DFT results

PET-OMAD-S (machine-learned potential) predicts that La6SbAs3Se2 [C2, no. 5] has a Hill shear modulus of 20.49 GPa, a Young's modulus (Voigt–Reuss–Hill average) of 55.64 GPa, an isotropic Poisson ratio (VRH) of 0.357, a polycrystalline longitudinal elastic wave velocity vl of 3.827 km/s, a shear sound speed (polycrystalline) of 1.802 km/s and a ΘD (elastic) of 195.8 K.

SOGGA predicts that In5GaAs2Sb4 [C2, no. 5] (remark: without LO-TO splitting) has a maximum zone-center phonon frequency (no LO-TO splitting) of 218 cm⁻¹.

GGA-PBEsol gives MgCdZnO3 [P3m1, no. 156] a bulk modulus K of 119 GPa.

PET-OMAD-S (machine-learned potential) gives VGe2 [Fddd] (remark: without LO-TO splitting) a maximum zone-center phonon frequency (no LO-TO splitting) of 309 cm⁻¹.

r²SCAN gives TlHF2 [R-3m] (-1% uniaxial strain along [0001]) a calculated minimum direct energy gap of 4.713 eV.

PBEsol+U gives LiOsF6 [P312, no. 149] a maximum site-projected spin moment of 2.014 μB.

GGA-PBEsol predicts that Ag3Au3H4F2 [Cm, no. 8] (remark: without LO-TO splitting) has a maximum zone-center phonon frequency (no LO-TO splitting) of 1845 cm⁻¹.

r²SCAN gives Pd2CuIn [I4/mmm, no. 139] a softest optical mode frequency at q = 0 (negative if unstable) of 118.2 cm⁻¹, a phonon contribution to the basal-plane electrical resistivity at 300 K of 4.632 micro-ohm cm, a phonon-limited resistivity along the c axis at 300 K of 2.478 micro-ohm cm, an electron-phonon coupling constant λ of 0.150 and an electron mean free path λ (300 K) of 32.48 nm.

GGA-PBEsol predicts that CaScCu2Ge2 [P-3m1] has a formation energy per atom of -0.61 eV atom⁻¹.

GGA-PBEsol gives BeZnSn2As4 [I-4, no. 82] (remark: without LO-TO splitting) a maximum zone-center phonon frequency (no LO-TO splitting) of 513 cm⁻¹.

r²SCAN predicts that SrBrCl [F-43m, no. 216] has an average κL at 300 K of 1.139 W/(m K) and a direction-averaged lattice contribution to the thermal conductivity at 300 K with every element isotopically pure of 1.141 W/(m K).

HSE gives LiFePb2O6 [R3] (remark: doubtful) a volume per atom of 12.0 Å³/atom.

GGA-PBEsol gives ordered Mg0.4Zn0.4Cd0.2S0.4Te0.6 [Cm, no. 8] an average electron effective mass of 0.14 m₀.

r²SCAN gives CaBePH [P3m1, no. 156] an average electron effective mass of 0.54 m₀.

GGA-PBEsol predicts that ordered Mo1.5W0.5O3 [R3, no. 146] has a shear sound speed (polycrystalline) of 4.376 km/s and a ΘD (elastic) of 664.3 K.

HSE gives Au2InSnSb2 [R3m, no. 160] a DOS within ~0.2 eV of EF of 0.358 states/eV per atom, a Hill shear modulus of 7.18 GPa, a Young's modulus (Voigt–Reuss–Hill average) of 20.86 GPa, a single-crystal elastic constant C11 of 84.20 GPa, a single-crystal elastic constant C12 of 65.30 GPa and a single-crystal elastic constant C13 of 72.25 GPa.